{"formula": "Hf3ZrS2Se6", "sg": "Pm", "xc": "HSE06+D3", "average spacing between adjacent layers [angstrom]": 6.290}
{"formula": "TaWReS6", "sg": "Cm", "xc": "r2SCAN+D3(BJ)", "average spacing between adjacent layers [angstrom]": 6.190}
{"formula": "copper bromide (CuBr2)", "sg": "C2/m, no. 12", "xc": "rev-vdW-DF2", "average spacing between adjacent layers [angstrom]": 5.910}
{"formula": "nickel copper sulfide (NiCuS4)", "sg": "C2/c, no. 15", "xc": "r2SCAN+rVV10", "average spacing between adjacent layers [angstrom]": 3.489}
{"formula": "WMoO6", "sg": "Pm", "xc": "r2SCAN+rVV10", "average spacing between adjacent layers [angstrom]": 6.874}
{"formula": "BiIn2Sb3Te9", "sg": "Cm, no. 8", "xc": "HSE06+D3", "average spacing between adjacent layers [angstrom]": 10.24}
{"formula": "Zr3Se4Te2", "sg": "C2/m", "xc": "r2SCAN+D3(BJ)", "average spacing between adjacent layers [angstrom]": 6.453}
{"formula": "ZrSnS2Te2", "sg": "Pm, no. 6", "xc": "r2SCAN+D3(BJ)", "average spacing between adjacent layers [angstrom]": 6.486}
{"formula": "In2Ga4Te3S3", "sg": "Cm, no. 8", "xc": "r2SCAN+D3(BJ)", "average spacing between adjacent layers [angstrom]": 7.268}
{"formula": "TaGaOCl4", "sg": "C2", "xc": "r2SCAN+rVV10", "average spacing between adjacent layers [angstrom]": 5.830}
{"formula": "W2S3Te", "sg": "C2/m", "xc": "r2SCAN+D3(BJ)", "average spacing between adjacent layers [angstrom]": 6.511}
{"formula": "titanium manganese telluride (Ti2MnTe6)", "sg": "C2/m, no. 12", "xc": "r2SCAN+rVV10", "average spacing between adjacent layers [angstrom]": 6.446}